{"formula": "rock-salt LiCl", "sg": "Fm-3m", "measured": "a = 5.13 Å (rock-salt (B1), 298 K)", "xc": "vdW-DF2", "lattice parameter a [angstrom]": 5.199}